Calculations on a vanadium dopant on a cadmium site in Cd<sub>4</sub>TeSe<sub>2</sub>S (I-42m) with r²SCAN+rVV10 with HSE06 band edges yield a 0–0 transition energy for hole capture starting from charge state 0 of 1.25 eV, a Franck–Condon shift for hole capture at charge 0 of 0.35 eV, a mean phonon energy of the q → q + 1 hole-capture transition with q = 0 of 22 meV, a Huang–Rhys factor S (lower bound, hole capture, q = 0) of 15.4, a classical NMP hole-capture barrier (initial charge state 0) of 0.59 eV and an emission peak energy for radiative hole capture in charge state 0 of 0.90 eV.

With r²SCAN with HSE06 band edges, we obtain for the C<sub>i</sub> defect in Al<sub>4</sub>SiC<sub>4</sub> (P6<sub>3</sub>mc) (remark: further charges may be stable) a 0–0 transition energy for hole capture starting from charge state 0 of 1.11 eV, a Franck–Condon shift for hole capture at charge 0 of 0.50 eV, a mean phonon energy of the q → q + 1 hole-capture transition with q = 0 of 80 meV, a Huang–Rhys factor S (lower bound, hole capture, q = 0) of 6.2, a classical NMP hole-capture barrier (initial charge state 0) of 0.18 eV and an emission peak energy for radiative hole capture in charge state 0 of 0.61 eV.

Calculations on the F<sub>O</sub> defect in AuOF (R-3) with r²SCAN with HSE06 band edges yield a 0–0 transition energy for hole capture starting from charge state 0 of 1.87 eV, a Franck–Condon shift for hole capture at charge 0 of 0.22 eV, a mean phonon energy of the q → q + 1 hole-capture transition with q = 0 of 56 meV, a classical NMP hole-capture barrier (initial charge state 0) of 3.15 eV, an emission peak energy for radiative hole capture in charge state 0 of 1.65 eV and a FWHM at 300 K of the luminescence from hole capture by a centre of charge 0 of 0.29 eV.

With DD-RSH-CAM, we obtain for the S<sub>Zn</sub> defect in zinc-blende ZnS a 0–0 transition energy for hole capture starting from charge state -1 of 2.54 eV, a Franck–Condon shift for hole capture at charge -1 of 1.47 eV, a mean phonon energy of the q → q + 1 hole-capture transition with q = -1 of 13 meV, a Huang–Rhys factor S (lower bound, hole capture, q = -1) of 113.5, a classical NMP hole-capture barrier (initial charge state -1) of 0.20 eV and an emission peak energy for radiative hole capture in charge state -1 of 1.07 eV.